First-principles data

Ba2LaHfO6 [C2/m], Nb substituting for Hf, 1 in 4; GGA-PBEsol; average DOS within approximately ±0.4 eV of the Fermi level: 0.757 states/eV per atom
ZrIr5P [P4/mmm], neutral P vacancy, 28-atom cell; GGA-PBEsol; average DOS within approximately ±0.4 eV of the Fermi level: 0.815 states/eV per atom
Cu2C3S3 [P-1], substitutional Zn impurity at the Cu site (site 3 of 3), 1-in-8 replacement; GGA-PBEsol (remark: doubtful: the average over energy may be far from the value at the Fermi level itself, and can even change the other way); average DOS within approximately ±0.4 eV of the Fermi level: 0.165 states/eV per atom
KV3Sb5 [P6/mmm]; mBEEF; average DOS within approximately ±0.4 eV of the Fermi level: 0.576 states/eV per atom
Nb9Pd26Au [I4/mmm]; GGA-PBEsol; average DOS within approximately ±0.4 eV of the Fermi level: 0.503 states/eV per atom
L12 Fe3Pt [Pm-3m], Mn substituting for Fe, 1 in 24; r²SCAN (remark: doubtful: the cells may differ in a second way, such as a distortion that only some of them made, so their differences needn't come from the stated change); average DOS within approximately ±0.4 eV of the Fermi level: 0.721 states/eV per atom; degree of spin polarisation around EF: -68.04 %; largest local spin magnetic moment μ_spin: 3.816 Bohr magnetons
SnMoSe4 [Cm], neutral Sn vacancy, 36-atom cell; OFR2; average DOS within approximately ±0.4 eV of the Fermi level: 0.507 states/eV per atom
NbMoSe4 [Pmma]; BEEF-vdW; average DOS within approximately ±0.4 eV of the Fermi level: 0.594 states/eV per atom